Ir1 K2 O12 Te3 (C2/m) / r2SCAN meta-GGA / electron effective mass 23.00 m_e
UHSI (R3m) / r2SCAN+rVV10 / electron effective mass 8.00 m_e
Suzuki-type Na6MgBr8 / r2SCAN+rVV10 / electron effective mass 0.34 m_e
Cl6 Li2 Rh1 (P21/c) / r2SCAN meta-GGA / electron effective mass 21.00 m_e
Pr2Cu2O5 (Pbam) / r2SCAN meta-GGA / electron effective mass 1.50 m_e
Ba1 Ca2 Mg1 O8 Si2 (P-3) / r2SCAN meta-GGA / electron effective mass 0.44 m_e
La1 Rb2 Se4 Y1 (P2/m) / r2SCAN+rVV10 / electron effective mass 0.63 m_e
C13H20O3 (P-1) / r2SCAN+rVV10 / electron effective mass 14.00 m_e
Ce1 Cs1 Te2 (R-3m) / r2SCAN+rVV10 / electron effective mass 19.00 m_e
molybdenum ditelluride (MoTe2) (P-6m2) / r2SCAN+rVV10 / electron effective mass 0.63 m_e
Ag5 Cl8 Cr1 (Cmmm) / r2SCAN+U / electron effective mass 37.00 m_e
C10H10Cl2N2O4 (P21/c) / r2SCAN+rVV10 / electron effective mass 3.00 m_e
Fr1 K1 Te5 (Cm) / r2SCAN+rVV10 / electron effective mass 0.26 m_e
Mg1 Mn1 Ni1 O12 Ti4 Zn1 (P1) / r2SCAN+U / electron effective mass 12.00 m_e
Ca2LaSbO6 (Pc) / r2SCAN meta-GGA / electron effective mass 0.65 m_e
Cs1 Cu2 Nb1 Te4 (Pna21) / r2SCAN+rVV10 / electron effective mass 2.20 m_e